Within r²SCAN, ScRhIrAl (F-43m) is found to have a ΔH_f of -1.1 eV per atom. Within r²SCAN, Rb2ReO2F4 (Cmc2_1) is found to have a rhenium electric field gradient (V_zz) of 16.6 ×10²¹ V/m², an electric field gradient asymmetry η at the rhenium nucleus of 0.82, an unsigned quadrupole coupling constant (QCC) of Re of 777 MHz, a highest NQR transition frequency for Re of 212 MHz, an oxygen electric field gradient (V_zz) of -1.76 ×10²¹ V/m² and an electric field gradient asymmetry η at the oxygen nucleus of 0.76. La6Pd13Zn4 (Im-3m) was studied in r²SCAN, where its La 5d partial density of states at the Fermi level per eV per La atom equals 0.64, its La 4f partial density of states at the Fermi level per eV per La atom equals 0.058, its Pd 4d partial density of states at the Fermi level per eV per Pd atom equals 0.10 and its Zn 3d partial density of states at the Fermi level per eV per Zn atom equals 0.007. Ag2Zn8Ga (C2/m) was studied in r²SCAN, where its width of the hyperbolic frequency range equals 0.00 eV and its interband ε_2 averaged over 800–2500 nm equals 53.